crystal & space group & case & functional & remark & result & measured \\
\hline
KFePdF6 & P4/nmm & - & r²SCAN+U & - & density 3.83 g/cm³; energy above competing phases 12 meV/atom & - \\
CrFe2GaGe2 & Cmmm & double counting: fixed, kelvin: 600 & PBEsol+DMFT at 600 K with a fixed double counting, paramagnetic & - & paramagnet's gap by DMFT 0.0 eV; mass enhancement by DMFT 3.5; electronic heat capacity coefficient γ by DMFT, per formula unit 87.1 mJ/(mol K²); lasting local moment by DMFT 1.7 μB; instantaneous local moment by DMFT 2.57 μB & - \\
NaAgIn2Se4 & I-4 & - & r²SCAN+rVV10 & - & net moment 0.0 μB per atom & - \\
cubic scandium fluoride & - & - & HSE06 & - & calculated band gap 8.8 eV & - \\
Cs2LiFeF6 & P-3m1 & - & r²SCAN+U & - & density 4.27 g/cm³; energy above competing phases 6 meV/atom & - \\
BaSrEr2Se4S & Cmcm & - & GGA-PBE & 4f moments left out & net moment 0.0 μB per atom & - \\
V2Zn4O & R-3m & - & r²SCAN & - & largest atomic moment 1.41 μB; magnetisation 0.00 T; size of the spin polarisation at Fermi level 0.0 %; lead of parallel spins over the best other order -83 meV per magnetic atom & - \\
CeCo2Al9 & P6/mmm & - & r²SCAN & - & volume 17 Å³ per atom & - \\
LaUSb2S2 & P4/nmm & - & r²SCAN & - & volume 26 Å³ per atom & - \\
BaZnF4 & Cmc21 & - & HSE06 & - & calculated band gap 7.0 eV & - \\
Fe2Co3RhSi2 & P-4m2 & - & r²SCAN+rVV10 & - & density 8.07 g/cm³; energy above competing phases 54 meV/atom; cohesive energy 5.47 eV/atom; states at Fermi level 0.34 per eV per atom & - \\
NbNi2Be3 & P6/mmm & - & r²SCAN & - & shear modulus 119 GPa; Young's modulus 294 GPa & - \\
KLiCd2Bi2 & Amm2 & - & r²SCAN & - & net moment 0.0 μB per atom & - \\
ScGeSe3 & R-3 & - & r²SCAN+rVV10 & - & energy of formation -1.1 eV per atom & - \\
B1 rubidium chloride & - & - & HSE06 & - & calculated least direct gap 6.35 eV & band gap 8.2 eV (NaCl type) \\
Cs3TlPb4 & Cmcm & - & HSE06 & - & calculated band gap 0.9 eV & - \\
Lu3NiPd2In3 & P-62m & - & r²SCAN & - & net moment 0.0 μB per atom & - \\
Rb6As2Te7 & P-1 & - & r²SCAN+rVV10 & - & net moment 0.0 μB per atom & - \\
CeTcAl2 & Cmcm & - & GGA-PBE & - & net moment 0.0 μB per atom & - \\
W4AlC5 & P63/mmc & - & GGA-PBE & - & net moment 0.0 μB per atom & - \\
Mn3CoGe4 & R3 & - & r²SCAN & - & volume 14 Å³ per atom & - \\
CaAl2P2 & R-3m & - & r²SCAN & - & density 2.42 g/cm³; energy above competing phases 29 meV/atom; cohesive energy 4.09 eV/atom & - \\
K2MnCl6 (potassium hexachloromanganate(IV)) & Fm-3m & - & r²SCAN & - & magnetisation μ0M in r2SCAN 0.00 T & - \\
AcSiO2N & Cmc21 & - & HSE06 & - & volume 14 Å³ per atom & - \\
Rb2Be2O3 & Pnma & - & r²SCAN+rVV10 & - & density 3.67 g/cm³; energy above competing phases 5 meV/atom; cohesive energy 4.88 eV/atom & - \\
vacancy-ordered double perovskite rubidium hexabromoplatinate & - & - & r²SCAN & - & electronic permittivity by r2SCAN 3.97 & - \\
RbCoO2 & P21/c & - & r²SCAN+U & - & largest atomic moment 2.70 μB; magnetisation 0.00 T; lead of parallel spins over the best other order -179 meV per magnetic atom & - \\
LiZrSb & P4/nmm & - & r²SCAN & - & net moment 0.0 μB per atom & - \\
Na5Fe4O9 & P-3m1 & - & r²SCAN+U & - & density 4.11 g/cm³; states at Fermi level 0.12 per eV per atom & - \\
MoO(OH) & Pmn21 & - & r²SCAN & - & volume 9 Å³ per atom & - \\
FeBe3 & P63/mmc & - & r²SCAN & - & largest atomic moment 1.92 μB; magnetisation 0.61 T; size of the spin polarisation at Fermi level 39 %; lead of parallel spins over the best other order 40 meV per magnetic atom & - \\
Cs2HgO2 & I4/mmm & - & HSE06 & - & calculated band gap 3.4 eV & - \\